{"formula": "N atom transfer from adsorbed HCN to the Al-terminated Al3Ta(110) surface, leaving CH*", "xc": "harmonic transition-state theory on r2SCAN+rVV10//rev-vdW-DF2", "remark": "the same calculation in rev-vdW-DF2 missed its lab check on barriers", "decadic logarithm of the forward rate coefficient in s⁻¹ at 200 °C": 6.7, "decadic logarithm of the forward rate coefficient in s⁻¹ at 300 °C": 7.9, "decadic logarithm of the forward rate coefficient in s⁻¹ at 400 °C": 8.7, "log10 of the reverse rate coefficient in s⁻¹ per surface site at 300 °C, for unit coverages of the reacting species": 3.7, "log10 of the reactive sticking coefficient at 300 °C": 0.0}
{"formula": "RhSi", "sg": "Pnma, No. 62", "case": "O_i diffusion", "xc": "RPBE on rescaled r2SCAN geometries", "remark": "not checked against measurements", "classical energy barrier to three-dimensional migration (no ZPE) [eV]": 1.38, "activation energy for three-dimensional migration including r2SCAN zero-point energy [eV]": 1.35}
{"formula": "hydroxyl-covered monoclinic ZrO2(001) with a bridging OH density of 7.5 × 10¹⁴ cm⁻²", "case": "Cl atom (in ClMoO2; bonded to Mo; accepting an H bond from O) of the adsorbed product of the step O-H* + MoO2Cl2 → O-MoO2Cl* + HCl, coverage 0.93 per nm²", "xc": "HSE06 ΔSCF on r2SCAN+rVV10 geometries", "remark": "its lab check passed, but had no case like this; the product may have lower forms", "E_B(Cl 2p3/2) (adsorbate-free surface E_vac = 0, calibrated to one experimental line) [eV]": 203.57}
{"formula": "amorphous In-Ga-Zn oxide (In:Ga:Zn = 2:2:1)", "case": "O atom (bonded to 2 In, 1 Ga and 1 Zn; 3.24 Å from the defect) at interstitial H (charge +1; as a hydroxyl; nearest metals Ga at 2.3 Å, Zn at 2.5 Å, Zn at 2.9 Å, In at 3.0 Å and In at 3.1 Å)", "xc": "r2SCAN", "remark": "such values missed their lab check; a learned potential made the glass", "electric quadrupole coupling constant C_Q of the O-17 nucleus [MHz]": 1.39, "asymmetry η_Q of the quadrupole coupling tensor": 0.38}
{"formula": "the gas-phase reaction V(OMe)4 → VH(OMe)3 + HCHO", "xc": "transition-state theory on r2SCAN-D4//PBE0-D3(BJ)", "remark": "not checked against measurements; the saddle lies below the separated products", "log10 k∞ (s⁻¹) at 200 °C": -11.6, "log10 k∞ (s⁻¹) at 300 °C": -7.1, "log10 k∞ (s⁻¹) at 400 °C": -4.0}
{"formula": "InGaZnO4 (R3m) with Hf on 25% of the Ga sites (3.1×10²¹ cm⁻³)", "case": "crystal with Ga and Zn in separate layers, periodic array of neutral dopants, at the undoped r2SCAN lattice, no spin-orbit coupling", "xc": "LAK on r2SCAN geometries", "remark": "not checked against measurements", "Fermi energy above the conduction band edge for jellium doping of the pure host to the same electron density [eV]": 1.961}
{"formula": "amorphous Si40C44H60 (SiC:H, [H] = 42 at.%)", "case": "reaction Si-CH3 + H2 → Si-H + CH4 of one molecule with one Si-CH3 bond, mean over 3 typical bonds", "xc": "r2SCAN on r2SCAN+rVV10 geometries", "remark": "barely checked against measurements; the glass is a bond-switching model; probably about 0.2 eV too low, to judge by coupled cluster on molecules", "relative TS energy ΔE_TS (w.r.t. the gas-phase reactant and guest-free glass) [eV]": 3.03, "E_TS − E(lowest state of the molecule beside the bond) [eV]": 2.84}
{"formula": "chlorinated (-111) surface of monoclinic HfO2, with 2.3 terminal and 6.9 bridging Cl per nm²", "case": "etch step *HfCl2 + HCl(g) → *HfCl2-Cl + H (on 1 O) (HCl splitting its H-Cl bond), at a site where one Hf atom starts bonded to O at 1.98, O at 2.03, O at 2.06, O at 2.17, O at 2.31, Cl at 2.42, Cl at 2.73 Å, 1.31 nm² cell", "xc": "r2SCAN+rVV10", "remark": "not checked against measurements; includes the strain of a crowded layer", "energy barrier from the adsorbed state [eV]": 2.16, "E_TS − E_separated reactants [eV]": 1.88, "backward reaction barrier [eV]": 0.13, "overall activation barrier (maximum energy increase from any state to a subsequent one) [eV]": 2.16}
{"formula": "aqueous Si-C hydrolysis of low-k OSG (cluster model Si(OH)2F-CH3)", "case": "3 further explicit waters, in pure water, direct path with no adduct", "xc": "ωB97M-V/SMD//B3LYP-D4", "remark": "this method missed its lab check; the change with temperature is unreliable", "activation free energy at 80 °C (largest rise from the reactants or any earlier minimum) [kJ mol⁻¹]": 196.2, "common logarithm of the transition-state theory (TST) rate per bond per second in pure water at 80 °C": -16.2, "activation free energy at 160 °C (largest rise from the reactants or any earlier minimum) [kJ mol⁻¹]": 211.5, "common logarithm of the transition-state theory (TST) rate per bond per second in pure water at 160 °C": -12.6}
{"formula": "amorphous In-Ga-Zn-O (In:Ga:Zn = 1:1:4)", "case": "Zn atom (bonded to 4 O at 1.98 to 2.05 Å), defect-free, quenched sample 4", "xc": "r2SCAN with semicore states", "remark": "such values missed their lab check; a learned potential made the glass", "⁶⁷Zn NMR quadrupolar coupling parameter C_Q [MHz]": 20.4}
{"formula": "(2×1) reconstruction of clean Ge(001)", "case": "band of the bend of GeH bonded to three Ge (2 modes per cell) at the reacting site after the step Si2H6(g) → Si2H5* + H* (at neighbouring atoms of two dimers in one row (bare Ge and bare Ge)), 2.6 nm² cell", "xc": "rev-vdW-DF2", "remark": "not checked against measurements; the product may have lower forms", "per-cell infrared absorption intensity for light polarized normal to the surface [km/mol]": 0.2}
{"formula": "wurtzite AlN alloyed with In at 33.3% of the cation sites", "case": "(0001) film at +3% biaxial strain, one quasi-random Al32In16N48 cell", "xc": "LDA", "remark": "not checked against measurements", "basal-plane static dielectric constant at fixed strain": 10.13, "ε_∥(0) for E ∥ c at fixed strain": 11.61}
{"formula": "In in place of one Cu atom in the top plane of the Cu(111) surface", "xc": "rev-vdW-DF2", "remark": "this method missed its lab check on pure metals", "ΔE for host + InH3(g) → host with In in place of one Cu + 3/2 H2(g) + Cu(s) [eV]": -2.82, "segregation energy ΔE_seg referenced to a like site 4.1 Å beneath the surface (negative values favour this site) [eV]": -1.16}
{"formula": "diamond cubic Si", "sg": "Fd-3m", "case": "Zn on Si's site next to interstitial Cu, charge +1, spin 1, about C3v symmetry, nucleus: Si with 4 Si at 2.35 to 2.37 Å, 2.35 Å from the atom with the most spin, mean of 6 alike", "xc": "r2SCAN on HSE06 geometries", "remark": "the ground state is unsure; probably depends on the cell's size; the isotropic part lacks core polarization", "²⁹Si Fermi contact term [MHz]": -2.13, "anisotropic ²⁹Si hyperfine constant b (A∥ = a + 2b) [MHz]": -1.58}
{"formula": "β-Si3N4(0001) with 6.0 F and 6.0 NH per nm²", "case": "surface N atom (bonded to 3 Si; 1.1 Å below the surface's top heavy atom; one of 3 alike)", "xc": "r2SCAN ΔSCF on r2SCAN+rVV10 geometries", "remark": "its lab check passed, but had no case like this", "N 1s binding energy (referenced to the vacuum level, calibrated to one measured line) [eV]": 402.82, "nitrogen 1s core-electron binding energy shift (ΔCEBE) from the same level in the substrate [eV]": 0.11, "N 1s BE shift from the substrate line (initial-state part only) [eV]": -0.10, "relaxation contribution to the N 1s chemical shift with respect to the substrate peak [eV]": 0.21}
{"formula": "the aqueous cleavage of the Ga-P bond of Ga(OH)2(H2O)-PH2 (a cluster model of GaP) by acid hydrolysis with H3O⁺", "case": "1 further explicit water, etchant at 1 mol/L, hydrolysis", "xc": "ωB97M-V/SMD//B3LYP-D4", "remark": "this method missed its lab check; includes the metal's uptake of water; the metal may hold too few waters; with so few waters the separated reactants lie too high, so the etchant seems too reactive", "ΔE_elec of the reactant complex vs. separated reactants [kJ mol⁻¹]": -90.0, "electronic energy of the first transition state relative to the separated reactants (H transfer) [kJ/mol]": -6.2, "electronic energy of the intermediate relative to the separated reactants (with the bond whole and no new group other than water on the metal) [kJ/mol]": -62.0, "electronic energy of the second transition state (Ga–P bond breaking) with respect to the isolated reactants [kJ mol⁻¹]": -58.2, "ΔE_elec of the product complex vs. separated reactants [kJ mol⁻¹]": -62.2}
{"formula": "Mo substituting for one Ru atom in the outermost plane of stepped Ru(10-15)", "xc": "BEEF-vdW on rescaled rev-vdW-DF2 geometries", "remark": "the same calculation in rev-vdW-DF2 missed its lab check on pure metals", "substitution energy of Mo for Ru relative to bulk Mo and bulk Ru [eV]": -0.13, "segregation energy ΔE_seg referenced to a like site 3.9 Å beneath the surface (negative values favour this site) [eV]": 0.21}
{"formula": "indium gallium oxide (amorphous, 1 In per 5 Ga)", "case": "O atom (bonded to 1 In and 2 Ga at 1.85 to 2.06 Å), defect-free, quenched sample 1", "xc": "r2SCAN", "remark": "such values missed their lab check; a learned potential made the glass", "electric quadrupole coupling constant C_Q of the O-17 nucleus [MHz]": 5.15, "asymmetry η_Q of the quadrupole coupling tensor": 0.30}
{"formula": "amorphous In-Ga-Zn oxide (In:Ga:Zn = 4:2:3)", "case": "In atom (bonded to 5 O; 3.86 Å from the defect) at interstitial H (charge +1; as a hydroxyl; nearest metals Zn at 2.3 Å, Zn at 2.4 Å, In at 2.7 Å, In at 2.8 Å and Ga at 2.9 Å)", "xc": "r2SCAN", "remark": "not checked against measurements; a learned potential made the glass; the structure isn't a minimum in HSE06; includes a lasting rearrangement of the glass; without the cell's charged background, about 0.2 eV higher per unit of positive charge; with the core hole its sign may differ", "initial-state In 1s core-level binding energy shift relative to the In average in the defect-free film [eV]": 0.09, "change in the atom's initial-state In 1s binding energy on introducing the defect [eV]": 0.03}
{"formula": "gas-phase EI fragmentation CHClBr2 + e⁻ → [CClBr2]⁺ + H + 2e⁻", "xc": "CCSD(T)//ωB97X-D3(BJ)", "E_th (thermochemical, 0 K) [eV]": 11.87}
{"formula": "gas-phase reaction Rh(iPr-amd)(chd) + NH3 → Rh(NH2)(chd) + HiPr-amd", "case": "chd: 1,3-cyclohexadiene, iPr-amd: N,N'-diisopropylacetamidinato", "xc": "ωB97M(2)//PBE0-D3(BJ)", "remark": "not checked against measurements; the saddle lies below the separated products; the barrier from the reactants' complex may be much higher", "one-step activation enthalpy at 298 K relative to the separated reactants [kJ mol⁻¹]": 14.4}
{"formula": "gallium zinc oxide (amorphous, 1 Ga per 5 Zn)", "case": "O atom (neighbours Zn at 1.84 Å (which has 4 O), Zn at 1.89 Å (4 O), Zn at 1.91 Å (3 O); 2.93 Å from the defect) at interstitial H (charge -1; as H on metal; nearest metals Zn at 1.6 Å, Zn at 1.7 Å, Zn at 3.2 Å, Zn at 3.2 Å and Zn at 3.2 Å)", "xc": "HSE06 ΔSCF on r2SCAN geometries", "remark": "not checked against measurements; a learned potential made the glass; usually not the lowest form at this charge; without the cell's charged background, about 0.2 eV higher per unit of positive charge", "ΔBE(O 1s) relative to the O mean in the defect-free film [eV]": -1.02}
{"formula": "aqueous conversion of [Y(HO2)2(H2O)5]⁺ (distorted tricapped trigonal prismatic, singlet, ligand bound by 2 O and 2 OH, protonated at coordinated O ×2) to [Y(HO2)2(H2O)6]⁺ (capped square antiprismatic, singlet, ligand bound by 2 O and 1 OH, protonated at O and coordinated O)", "case": "balanced by liquid water; ligand, in any protonation state: peroxide", "xc": "LC-ωPBE-D3(BJ)/SMD//B3LYP-D4 with no outer waters", "remark": "not checked against measurements", "Gibbs energy change under standard-state conditions at 25 °C [kJ mol⁻¹]": 18.8}
{"formula": "HN3⁺ → H⁺ + NNN in the gas phase", "case": "parent molecule: hydrazoic acid", "xc": "ωB97M-V//ωB97X-D3(BJ)", "remark": "not checked against measurements", "E_diss at 0 K [eV]": 6.64}